Formula; Theory; Result
reaction in which SiHCl inserts into the bond between H3Si and SiH2Cl; CCSD(T) at the basis limit; "insertion barrier 11.13 kJ/mol; reaction energy -187.94 kJ/mol; singlet-triplet gap of the attacker 148.18 kJ/mol"
reaction in which BF inserts into the bond between H3Si and SnH3; ωB97M-V (PySCF); insertion barrier 99.43 kJ/mol
the insertion of CHF into H3Si-GeH3; CCSD(T) at the basis limit; "insertion barrier 6.61 kJ/mol; reaction energy -317.70 kJ/mol; singlet-triplet gap of the attacker 66.52 kJ/mol"
reaction in which BF inserts into the bond between FH2Si and OH; CCSD(T) at the basis limit; "insertion barrier 32.25 kJ/mol; reaction energy -194.28 kJ/mol"
the insertion of Al(CH3) into FH2Si-Cl; ωB97M-V (Psi4, def2-TZVPD); insertion barrier 17.76 kJ/mol
reaction in which B(OH) inserts into the bond between H3Si and SnH3; ωB97M-V (PySCF); insertion barrier 56.41 kJ/mol
the insertion of SiH2 into H3Si-OH; CCSD(T) (Psi4, basis: cc-pV(T+d)Z); insertion barrier -21.73 kJ/mol
reaction in which Ga(OH) inserts into the bond between H3Si and SiH3; CCSD(T) at the basis limit; "insertion barrier 176.99 kJ/mol; reaction energy -21.45 kJ/mol; singlet-triplet gap of the attacker 352.09 kJ/mol"